First-principles data

NbAs2 (C2/m), +3% biaxial strain in the (100) plane | DFT (r2SCAN) | softest optical mode frequency at q = 0 (negative if unstable) 124.0 cm⁻¹
trigonal Al1 As1 Ga1 Sb1 (P3m1), -1.2% biaxial strain in the (0001) plane | DFT (r2SCAN) | lattice parameter a 4.113 Å | lattice parameter c 6.914 Å | ρ 4.809 g cm⁻³ | ⟨d_NN⟩ 2.501 Å | shortest Sb–neighbor distance in the first coordination shell 2.580 Å | longest Sb–neighbour distance in the first coordination sphere 2.679 Å
monoclinic F4 H2 Hg1 (C2/m) | optB88-vdW | softest optical mode frequency at q = 0 (negative if unstable) 97.09 cm⁻¹
Ag4RhCu (I422) | MS-B86bl | near-Fermi-level density of states (DOS, window half-width ≈ 0.2 eV) 0.473 states/eV per atom
Sr2PtZn (R3m) | OFR2 | ΔE_f -0.60 eV/atom
tetragonal Co4 Fe3 Ge1 (P4/mmm) | HLE17 | net magnetic moment μ 1.91 Bohr magnetons per atom
tetragonal Ag4 La1 Mg2 Sr5 (I4/mmm) | DFT (r2SCAN) | bulk modulus 29 GPa
monoclinic Ca1 Ge1 O5 Zr1 (C2/c) | DFT (r2SCAN) | atomic volume 13.4 A^3/atom
monoclinic Mo3 S2 Se3 Te1 (Cm) | rVV10 (remark: doubtful) | effective mass of electrons 0.64 m0
cubic Ir7 Rh1 (Fm-3m) | DFT-PBEsol | polycrystalline Poisson's ratio ν (Hill average) 0.240 | polycrystalline P-wave velocity 5.676 km s⁻¹ | polycrystalline shear wave velocity 3.319 km s⁻¹ | θ_D^el 455.0 K
CuPt-ordered In2AsSb | DFT-PBEsol | C44 20.06 GPa | polycrystalline Poisson's ratio ν (Hill average) 0.298 | calculated Vickers hardness (empirical relation) 3.382 GPa | polycrystalline P-wave velocity 3.716 km s⁻¹ | polycrystalline shear wave velocity 1.993 km s⁻¹ | θ_D^el 210.1 K
tetragonal Au3 Ni1 (P4/mmm), -4.5% biaxial strain in the (001) plane, other dimensions held | r2SCAN+rVV10 | near-Fermi-level density of states (DOS, window half-width ≈ 0.2 eV) 0.450 states/eV per atom | mean magnitude of the group velocity on the Fermi surface 6.573 10⁵ m/s | strain-induced change in total energy 83.11 meV/atom | average in-plane stress (σ_xx + σ_yy)/2 (tensile > 0) -21.63 GPa